DFT results

With r2SCAN+rVV10 shifted to the HSE06 gap, we obtain for C<sub>14</sub>H<sub>18</sub>Cl<sub>4</sub> (space group P2<sub>1</sub>/c, #14) a b-axis refractive index at 589 nm of 1.70, a RI at 589 nm (vibration direction 3° from a) of 1.74 and a refractive index at 589 nm approximately along c* of 1.78.
With r2SCAN+rVV10 shifted to the HSE06 gap, we obtain for HgPuBr<sub>6</sub> (space group C2/m, #12) a RI at 589 nm (vibration direction 49° from a) of 2.36, a b-axis refractive index at 589 nm of 2.35 and a refractive index at 29° from [001] at a wavelength of 589 nm of 2.60.
Calculations on Ba<sub>2</sub>ZrOSe<sub>3</sub> (space group Immm, #71) with r2SCAN+rVV10 shifted to the HSE06 gap yield a refractive index for 589 nm light polarised parallel to the a-axis of 2.49, a b-axis refractive index at 589 nm of 2.97 and a refractive index along the c axis at 589 nm of 2.85.
With r2SCAN+rVV10 shifted to the HSE06 gap, we obtain for C22H40N2O4 (space group P-1) a refractive index at 40° from [001] at a wavelength of 589 nm of 1.53, an index of refraction at 52° to the b-axis for a wavelength of 589 nm of 1.63 and an index of refraction at 39° to the b-axis for a wavelength of 589 nm of 1.67.
With r2SCAN+U+rVV10 shifted to the HSE06 gap, we obtain for alpha-Tl<sub>4</sub>CrI<sub>6</sub> an ordinary refractive index at 589 nm of 2.49 and a refractive index along the c axis at 589 nm of 2.48.
With r2SCAN+rVV10 shifted to the HSE06 gap, we obtain for CuInSiTe<sub>4</sub> (space group I-4, #82) an ordinary refractive index at 589 nm of 3.79 and a refractive index along the c axis at 589 nm of 3.92.
With r2SCAN+U shifted to the HSE06 gap, we obtain for iron cobaltite (Co<sub>2</sub>FeO<sub>4</sub>) (space group Imma, #74) a refractive index for 589 nm light polarised parallel to the a-axis of 2.42, a b-axis refractive index at 589 nm of 2.41 and a refractive index along the c axis at 589 nm of 2.40.
Calculations on Tl2Y2PaSe6 (space group C2/m) with r2SCAN+rVV10 shifted to the HSE06 gap yield a refractive index at 589 nm normal to the ab plane of 2.52, a refractive index for 589 nm light polarised parallel to the a-axis of 2.62 and a b-axis refractive index at 589 nm of 2.65.